DFT results

compound	space group	system	theory	result
rhombohedral SrPtZnGa	R3m	(11-20) surface plane, t<sub>film</sub> = 4.4 Å	PBEsol	vacuum work function 2.92 eV
rhombohedral CsGeBr3	R3m	(11-20) surface, 12.0 Å film	PBE0@PBE	computed electronic band gap 3.71 eV